Calculated properties

| crystal | space group | functional | unscreened plasma frequency [eV] | rms band velocity at the Fermi level [×10⁵ m/s] | ρλ [×10⁻¹⁶ Ω m²] | minimum plasma energy ħω_p [eV] | largest principal plasma frequency [eV] | ρ × λ (best axis) [×10⁻¹⁶ Ω m²] |
|---|---|---|---|---|---|---|---|---|
| Mg<sub>6</sub>RhPd | I4/mmm | r²SCAN | 5.47 | 7.92 | 13.9 | 4.89 | 5.74 | 13.1 |
| V<sub>5</sub>C<sub>2</sub> | C2/c | r²SCAN | 2.11 | 2.24 | 26.1 | 1.64 | 2.66 | 17.7 |
| Li<sub>3</sub>Au<sub>3</sub>Zn<sub>2</sub> | Immm | r²SCAN | 6.67 | 10.4 | 12.4 | 6.14 | 7.13 | 11.3 |
| VTeSe<sub>4</sub> | C2/m | r²SCAN+rVV10 | 1.38 | 3.10 | 87.5 | 0.70 | 1.94 | 45.2 |
| alpha-YbPdSn | - | r²SCAN | 2.99 | 2.56 | 16.2 | 2.69 | 3.52 | 13.8 |
| LiY<sub>4</sub>Ru<sub>3</sub> | P4/mmm | r²SCAN | 3.97 | 5.39 | 18.3 | 3.66 | 4.53 | 15.4 |
| DyPaPo4 | Imm2 | r²SCAN+rVV10 | 2.56 | 6.26 | 56.3 | 0.18 | 4.40 | 19.9 |
| Sc<sub>5</sub>PtZn<sub>4</sub> | P4/mmm | r²SCAN | 4.27 | 4.41 | 12.9 | 3.68 | 4.53 | 11.6 |
| BaPt<sub>2</sub>Sb<sub>2</sub> | C2/m | r²SCAN | 3.96 | 5.49 | 18.9 | 2.38 | 4.57 | 13.7 |
| Ti<sub>6</sub>MoAl<sub>5</sub> | Cmmm | r²SCAN | 2.04 | 1.79 | 22.6 | 1.75 | 2.26 | 18.6 |
| Y<sub>3</sub>Mg<sub>3</sub>PtZn<sub>2</sub> | P-62m | r²SCAN | 3.33 | 2.92 | 15.0 | 2.68 | 4.35 | 8.83 |
| MgPt<sub>3</sub>Ga<sub>3</sub> | R-3 | r²SCAN | 3.41 | 5.30 | 24.6 | 3.13 | 3.54 | 23.1 |